Ca2InGaF8 in P2/m / r2SCAN / shear modulus μ 13.3 GPa / Young modulus 36.9 GPa / Poisson's ratio 0.39 / density 3.74 g/cc / K 50.6 GPa / universal anisotropy factor AU 28